First-principles data

PET-OMat-S (machine-learned potential) predicts that ordered GaP0.5Sb0.5 [I-42d, No. 122] has an energy of formation of -0.25 eV/atom.
HSE predicts that Li4IClBr2 [I-4, No. 82] has an energy of formation of -1.70 eV/atom.
PET-MAD-S 1.6 (machine-learned potential) gives CaLa2Se4 [Fd-3m, No. 227] an energy of formation of -2.21 eV/atom.
GGA-PBEsol gives SrSn2Te3 [P-3m1, No. 164] an energy of formation of -0.73 eV/atom.
r²SCAN predicts that Y2Pd2CdHgGe4 [C222, No. 21] has an energy of formation of -0.53 eV/atom.
r²SCAN gives ordered Ga0.75Al0.25Sb [Amm2, No. 38] an energy of formation of -0.24 eV/atom.
GGA-PBEsol predicts that Cs2AuI [P4/mmm, No. 123] has an energy of formation of -0.93 eV/atom.
r²SCAN gives CsMg4P3 [P4/mmm, No. 123] an energy of formation of -0.82 eV/atom.
PET-OMat-S (machine-learned potential) predicts that SrZn2Ge2 [P-3m1, No. 164] has an energy of formation of -0.23 eV/atom.
PET-OMAD-S (machine-learned potential) gives ordered CdSe0.6Te0.4 [R3m, No. 160] an energy of formation of -0.47 eV/atom.
r²SCAN gives NaLi3Be2Te4 [Cm, No. 8] an energy of formation of -0.81 eV/atom.
AM05 gives TiRuAgPt [Pmmm, No. 47] an energy of formation of -0.30 eV/atom.
PET-MAD-S 1.6 (machine-learned potential) predicts that Mg3ZnTe4 [R-3m] has an energy of formation of -0.79 eV/atom.
r²SCAN gives SrNiCu2 [R3m, No. 160] an energy of formation of -0.04 eV/atom.
r²SCAN predicts that Sr2Al3 [Fdd2, No. 43] has an energy of formation of -0.23 eV/atom.
SOGGA predicts that Y2C electride has an energy of formation of -0.30 eV/atom.